DFT results

According to HSE, Mn2Ga2AlIn (Amm2) has a theoretical electronic band gap of 0.00 eV.

At the HSEsol level, InAl₂Ga₂BP₆ (Cm, monoclinic) shows a theoretical electronic band gap of 1.39 eV.

At the GW (G0W0 from r2SCAN) level, a two-dimensional crystal of ordered InSe₀.₇₅S₀.₂₅ shows a theoretical electronic band gap of 3.19 eV.

At the HSE level, the (100) face of Au₂AgIn (I-4m2, tetragonal) (4.1-Å-thick slab) shows a theoretical electronic band gap of 0.00 eV.